## half-Heusler GdNiBi
r2SCAN meta-GGA results
shear modulus (Hill average): 51.21 GPa
Young's modulus (Hill average): 127.4 GPa
elastic constant C11: 176.5 GPa
elastic constant C12: 36.24 GPa
elastic constant C44: 41.40 GPa
largest spin moment on one atom: 6.841 μB

## TaN in P63/mmc, -4.5% biaxial strain in the (0001) plane
r2SCAN meta-GGA results
lowest optical phonon at the zone centre (negative if imaginary): 154.9 cm⁻¹

## TiMo in Cmmm, +1% uniaxial strain along [001]
DFT-LDA results
remark: without LO-TO splitting
highest zone-center phonon: 239 cm-1

## Sn2CSe6 in C222, at 1.5 GPa
DFT-LDA results
volume: 30.3 Å³/atom

## HgSbSeS2, free-standing 2D crystal
GGA-PBE results
computed band gap: 1.06 eV

## SrGeMoO6 in P312, biaxially strained by -2.25% in the (11-20) plane, cell otherwise fixed
GGA-PBE results
computed smallest direct gap: 1.999 eV

## Y4MgZnSe8 in F-43m, at 2 GPa
PBE0@PBE results
computed smallest direct gap: 2.227 eV

## HfSnO4 in Pmc2_1
HSE06 hybrid DFT results
computed smallest direct gap: 4.424 eV

## Co3Pd in Imm2
r2SCAN meta-GGA results
magnetic moment: 1.46 μB/atom

## CsLaMnO4 in P4/nmm
r2SCAN meta-GGA results
magnetic moment: 0.43 μB/atom

## CdBrI, free-standing 2D crystal
PET-OMat-S (machine-learned potential) results
remark: without LO-TO splitting
highest zone-center phonon: 152 cm-1

## HgZn4S5 in R3m
MACE-MPA-0 (machine-learned potential) results
volume: 21.5 Å³/atom

## GeSi9 in I-4
SevenNet-0 (machine-learned potential) results
volume: 20.7 Å³/atom

## Li2AuP in P6_3/mmc, biaxially strained by +2.4% in the (0001) plane, cell otherwise fixed
GGA-PBEsol results
remark: without LO-TO splitting
highest zone-center phonon: 429 cm-1

## PbOsPAs in P3m1
revTPSS results
density of states within about 0.2 eV of the Fermi level: 0.613 states/eV per atom
mean Fermi velocity: 4.734 10⁵ m/s

## Fe6GeSi in P4/mmm, +2% biaxial strain in the (001) plane, other dimensions held
GGA-PBE results
magnetic moment: 1.61 μB/atom

## GaAlSb2 in R3m
WC results
remark: doubtful: the gap is so narrow that the bands may be crossed or inverted
computed band gap: 0.09 eV

## GaAs, -0.8% axial strain in the [110] direction
PBE+D3(BJ) results
computed band gap: 0.38 eV
observed: unstrained GaAs (sphalerite, F-43m): band gap = 1.43 eV (at Γ)

## HfPtTe4 in P2/m
optB88-vdW results
remark: doubtful: it includes the strain energy of another functional's geometry
formation energy: -0.47 eV/atom

## ZrNbO4 in P21/m
GGA-PBEsol results
remark: doubtful
density of states within about 0.4 eV of the Fermi level: 0.544 states/eV per atom

## ZrGeSi2O8 in P2/m
MACE-MPA-0+D3(BJ) (machine-learned potential) results
volume: 9.5 Å³/atom

## Ba2Ni2Al in Fdd2
GGA-PBE results
magnetic moment: 0.00 μB/atom

## L12 MnNi3
r2SCAN meta-GGA results
remark: doubtful
mean Fermi velocity: 4.205 10⁵ m/s

## chalcopyrite CuGaSe2 in I-42d, at 2 GPa
GGA-PBEsol results
lowest optical phonon at the zone centre (negative if imaginary): 58.47 cm⁻¹